Computed values

Calculations on orthorhombic LiCH₃O₃ (space group Pna2₁) with r²SCAN+rVV10 yield a lowest zone-center optical phonon frequency (negative if imaginary) of 43.75 cm⁻¹.
With PET-OMat-S (machine-learned potential), we obtain for trigonal Ga₂AlP₂As (space group P3m1) a lowest zone-center optical phonon frequency (negative if imaginary) of 67.26 cm⁻¹.
Calculations on Zr3TiS4Se4 (space group P3m1) with PBE+D3(BJ) (remark: doubtful: the k-mesh, or the interpolation on it, may be too coarse) yield a lowest zone-center optical phonon frequency (negative if imaginary) of -51.80 cm⁻¹.
Calculations on monoclinic Pb₂SSe (space group P2/m) (+2% biaxial (010) strain at constant perpendicular cell length) with DFT-PBEsol yield a lowest zone-center optical phonon frequency (negative if imaginary) of -30.28 cm⁻¹.
Calculations on tetragonal La₄InSnGe₄ (lanthanum indium tin germanide) (space group P4/m) with SevenNet-0 (machine-learned potential) yield a lowest zone-center optical phonon frequency (negative if imaginary) of 34.19 cm⁻¹.
Calculations on tetragonal Ni-Al compound NiAl₂ (space group I4/mmm) with PW91 yield a lowest zone-center optical phonon frequency (negative if imaginary) of 200.6 cm⁻¹.
With DFT (LDA), we obtain for α-GeTe (space group R3m) a lowest zone-center optical phonon frequency (negative if imaginary) of 81.95 cm⁻¹.
Calculations on orthorhombic Sn₂GeSi (space group Pmm2) (biaxially strained by +1% in the (001) plane) with DFT (LDA) yield a lowest zone-center optical phonon frequency (negative if imaginary) of 51.40 cm⁻¹.
With PET-MAD-S 1.6 (machine-learned potential), we obtain for In2GaAl2As5 (space group R3m) a lowest zone-center optical phonon frequency (negative if imaginary) of 36.26 cm⁻¹.
Calculations on anti-Ruddlesden-Popper Ca4Sb2O (space group I4/mmm) (-0.8% biaxial strain in the (001) plane) with DFT-PBEsol yield a lowest zone-center optical phonon frequency (negative if imaginary) of 58.21 cm⁻¹.
Calculations on trigonal YSc₂N₃ (yttrium scandium nitride) (space group P3̄m1) ([0001] axis strained by +2%, remaining dimensions unchanged) with PET-OMat-S+D3(BJ) (machine-learned potential) yield a lowest zone-center optical phonon frequency (negative if imaginary) of 142.6 cm⁻¹.
Calculations on tetragonal CdHgSe₂ (cadmium mercury selenide) (space group P4̄m2) with PET-OMat-S (machine-learned potential) yield a lowest zone-center optical phonon frequency (negative if imaginary) of 26.68 cm⁻¹.
With DFT (LDA), we obtain for monoclinic Sr₂HfTiO₆ (strontium hafnium titanium oxide) (space group C2/m) a lowest zone-center optical phonon frequency (negative if imaginary) of 52.90 cm⁻¹.
With DFT-PBE, we obtain for monoclinic Ta₅O₁₂ (tantalum oxide) (space group C2) a lowest zone-center optical phonon frequency (negative if imaginary) of 53.66 cm⁻¹.
With DFT-PBE, we obtain for rhombohedral NaYF₄ (sodium yttrium tetrafluoride) (space group R3̄m) (+0.5% [0001] uniaxial strain) (remark: doubtful) a lowest zone-center optical phonon frequency (negative if imaginary) of 93.67 cm⁻¹.
Calculations on Ni2CoPd (space group P4/mmm) with DFT-PBE yield a lowest zone-center optical phonon frequency (negative if imaginary) of 115.8 cm⁻¹.
Calculations on wurtzite GaAs (space group P63mc) with PBE+D3(BJ) yield a lowest zone-center optical phonon frequency (negative if imaginary) of 52.05 cm⁻¹.
Calculations on tetragonal Mn₂SeTe (space group P4̄m2) with MACE-MPA-0 (machine-learned potential) (remark: not the ground state) yield a lowest zone-center optical phonon frequency (negative if imaginary) of 57.47 cm⁻¹.
Calculations on rhombohedral SnZn₄O₅ (tin zinc oxide) (space group R3m) with SevenNet-0 (machine-learned potential) yield a lowest zone-center optical phonon frequency (negative if imaginary) of 17.80 cm⁻¹.
Calculations on rhombohedral AgAlO₂ (silver aluminum oxide) (space group R3̄m) with DFT (LDA) yield a lowest zone-center optical phonon frequency (negative if imaginary) of -74.24 cm⁻¹, a ⟨ε∞⟩ of 5.588, a zero-frequency electronic refractive index (directional average) of 2.364 and an extraordinary minus ordinary refractive index of 0.234.
With EAM (force field), we obtain for orthorhombic Fe-Co-Pd-Ni compound Fe₃CoPd₃Ni₅ (space group Pmm2) a lowest zone-center optical phonon frequency (negative if imaginary) of 83.77 cm⁻¹.
Calculations on Al3Mn (space group Pm-3m) with DFT-PBEsol yield a lowest zone-center optical phonon frequency (negative if imaginary) of 203.8 cm⁻¹.
Calculations on tetragonal Cs₂HgGeBr₆ (space group P4/mmm) with PET-MAD-S 1.6 (machine-learned potential) yield a lowest zone-center optical phonon frequency (negative if imaginary) of -102.2 cm⁻¹.
With PET-OMat-S (machine-learned potential), we obtain for CuRuIrNi (space group F-43m) a lowest zone-center optical phonon frequency (negative if imaginary) of 139.8 cm⁻¹.